DFT results

Task: estimate the harmonic transition-state theory on r2SCAN+rVV10//rev-vdW-DF2 result for HCOOH(ads) → HCO(ads) + OH(ads) on Cp-precovered Ru(10-15) (1.8 (Cp) per nm²) (lateral cell area: 1.69 nm²) (remark: the same calculation in rev-vdW-DF2 missed its lab check on clean surfaces' barriers).
Answer: base-10 logarithm of the forward reaction rate constant in s⁻¹ at 200 °C 9.0, base-10 logarithm of the forward reaction rate constant in s⁻¹ at 300 °C 9.8, base-10 logarithm of the forward reaction rate constant in s⁻¹ at 400 °C 10.3 and log10 of the backward rate constant in site⁻¹ s⁻¹ at 300 °C and unit coverages -2.5

Task: estimate the harmonic transition-state theory on optB88-vdW//rev-vdW-DF2 result for the reaction Ir(EtCp)(chd)* + O* → Ir(cyclo[C(CH2CH2)CHCHCHCH])(chd)* + OH* on Ir(100) (chd: 1,3-cyclohexadiene) (remark: the same calculation in rev-vdW-DF2 missed its lab check on barriers; an adsorbed state has a lower form, perhaps behind a barrier).
Answer: lg(k_f/s⁻¹) at 200 °C, site-normalised, unit coverages -0.2, lg(k_f/s⁻¹) at 300 °C, site-normalised, unit coverages 2.0 and lg(k_f/s⁻¹) at 400 °C, site-normalised, unit coverages 3.5

Task: estimate the harmonic transition-state theory on r2SCAN+rVV10//rev-vdW-DF2 result for the elementary step Rh(MeNC(Me)NMe)(CO)2* → Rh(CH3NC(CH3)NCH2)(CO)2* + H* on an O-precovered (10.2 nm⁻²) Rh(111) slab (1.57 nm² cell, Me-amd: N,N'-dimethylacetamidinate) (remark: the same calculation in rev-vdW-DF2 missed its lab check on clean surfaces' barriers; the slab's lower magnetic state isn't used; may be too fast, as any rise to the separated fragments isn't counted).
Answer: base-10 logarithm of the forward reaction rate constant in s⁻¹ at 200 °C 3.7, base-10 logarithm of the forward reaction rate constant in s⁻¹ at 300 °C 5.6 and base-10 logarithm of the forward reaction rate constant in s⁻¹ at 400 °C 7.0

Q: What does harmonic transition-state theory on RPBE//rev-vdW-DF2 give for the reaction chd* → cyclo[CH2CHCHCHCHCH]* + H* on Mo(110) precovered with 1.1 PhMe per nm² (1.75 nm² cell, chd: 1,3-cyclohexadiene) (remark: may be too fast, as any rise to the separated fragments isn't counted)?
A: The base-10 logarithm of the forward reaction rate constant in s⁻¹ at 200 °C is 12.8, the base-10 logarithm of the forward reaction rate constant in s⁻¹ at 300 °C is 12.9 and the base-10 logarithm of the forward reaction rate constant in s⁻¹ at 400 °C is 13.0.